Simulation summary

Ca2AlTiSi2O9F (space group #1) / HSE06 / calculated band gap: 5.24 eV
NbMoB (space group #63) / r2SCAN / energy of formation: -0.42 eV per atom
Li2SnSiS4 (space group #121) / PBEsol / mean surface energy of the equilibrium shape: 0.327 J/m² / share of the equilibrium shape on its main form of face: 83 % / flatness of the equilibrium shape: 1.05 / elongation of the equilibrium shape: 1 / sphericity of the equilibrium shape: 0.90 / formation energy of a 5 nm particle: -0.868 eV per atom
(NO2)7Sb8(PO2)F48 (space group #71) / optB86b-vdW / volume: 13.8 Å³ per atom